DFT results

formula & case & theory & remark & result \\
\hline
tetragonal Ca$_4$Bi$_2$O(001) with a tetragonal ScVO$_4$(110) overlayer & - & r2SCAN+rVV10 with HSE06 band edges & - & valence band discontinuity ΔE$_v$ (positive if higher in ScVO$_4$) -4.38 eV; conduction band discontinuity ΔE$_c$ (positive if higher in ScVO$_4$) -1.16 eV \\
orthorhombic CrB$_4$(101)/orthorhombic BaI$_2$(100) stack & - & r2SCAN+rVV10 with HSE06 band edges & this method failed a lab check: a barrier's change between two metals on one substrate & φ$_{Bn}$ 1.84 eV; φ$_{Bp}$ 2.06 eV \\
LiGaO$_2$(010)–Bi(0001) interface & - & r2SCAN+rVV10 & this method failed a lab check: a work of adhesion's change between two substrates & work of interfacial separation per unit area 0.42 J m⁻²; W$_{ad}$ (capped at 2γ_metal) 0.42 J m⁻²; contact angle (CA) 70 ° \\
Cmcm HfSi2(010) on P4mm BaTiO3(100) & - & r2SCAN+rVV10 & this method failed a lab check: work of separation & interface separation energy 2.28 J m⁻² \\
orthorhombic V$_2$MoO$_8$(010) with a monoclinic HfS$_3$(001) overlayer & - & r2SCAN+rVV10 with HSE06 band edges & - & valence band discontinuity ΔE$_v$ (positive if higher in HfS$_3$) 0.69 eV; conduction band discontinuity ΔE$_c$ (positive if higher in HfS$_3$) 0.68 eV \\
film of orthorhombic NiSi(001) on orthorhombic Pt$_3$Ge$_2$(100) & - & r2SCAN+rVV10 & - & interface separation energy 3.11 J m⁻²; shortest nearest-neighbour distance across the interface 2.37 Å; contact potential difference Φ(NiSi) − Φ(Pt$_3$Ge$_2$) -0.44 eV \\
NiSi(010)/Si(001) interface with Bi substituted for Si & 1.69×10¹⁴ per cm² & HSE06 hybrid DFT & an idealized interface; the same calculation in r2SCAN failed its lab check & interfacial segregation energy (Si bulk reference) -0.94 eV; ΔE$_{seg}$ (NiSi bulk → interface) -1.59 eV; partitioning energy (bulk NiSi minus bulk Si) 0.65 eV; change in n-type Schottky barrier height (doped − undoped) -0.23 eV \\
tetragonal HgCdTe$_2$(100) [zincblende (110)] with an orthorhombic CaSnO$_3$(001) overlayer & - & r2SCAN+rVV10 with HSE06 band edges & - & valence band discontinuity ΔE$_v$ (positive if higher in CaSnO$_3$) -2.60 eV; conduction band discontinuity ΔE$_c$ (positive if higher in CaSnO$_3$) 1.17 eV \\